DFT (r2SCAN) gives a 2D form of germanium telluride (GeTe) an ionization potential (IP) of 4.33 eV.